Simulation summary

1. In₃P₂Sb [#119]: TPSS lowest optical phonon at the zone centre (negative if imaginary) 41.98 cm⁻¹